Calculated properties

formula & symmetry & system & functional & remark & result \\
\hline
beta-Si3N4 & P63/m & P on N's site, on the N site with 3 Si neighbours at a mean 1.73 Å, net spin 0 μB at charge +2 and 1 μB at charge +1 & r²SCAN + one-dimensional multiphonon theory with HSE06 coupling & one charge is never the lowest (negative U); such values missed their lab check badly, and real capture can be far faster & direct nonradiative multiphonon hole capture cross section at T = 300 K, initial charge state +1 1.5e-19 cm² \\
m-hafnium oxide & - & arsenic incorporated on the hafnium sublattice, spin-polarized, total moment 0 μB at charge state +1 and 1 μB at charge state 0 & r²SCAN + one-dimensional multiphonon theory with HSE06 coupling & one charge is never the lowest (negative U); the host also self-traps holes; such values missed their lab check badly, and real capture can be far faster & direct nonradiative multiphonon hole capture cross section at T = 300 K, initial charge state 0 2.1e-16 cm² \\
beta-gallium oxide & - & oxygen monovacancy complexed with an oxygen monovacancy, 3-fold Ga-coordinated O site (mean distance 1.87 Å) and 3-fold Ga-coordinated O site (mean distance 1.87 Å), total magnetic moment 1 μB for q = +1 and 0 μB for q = 0, metastable configuration for q = +1 & DD-r²SCAN + one-dimensional multiphonon theory with HSE06 coupling & one charge is never the lowest (negative U); the host also self-traps holes; from an extrapolated curve; depends on where the coupling is taken; such values missed their lab check badly, and real capture can be far faster & direct nonradiative multiphonon hole capture cross section at T = 300 K, initial charge state 0 5.9e-20 cm² \\
gallium nitride & - & iridium incorporated on the gallium sublattice, spin-polarized, total moment 0 μB at charge state +2 and 1 μB at charge state +1 & DD-r²SCAN + one-dimensional multiphonon theory with HSE06 coupling & from an extrapolated curve; other routes probably dominate; such values missed their lab check badly, and real capture can be far faster & direct multiphonon-emission cross section for conduction-band electron capture at 300 K, q = +2 1.5e-22 cm² \\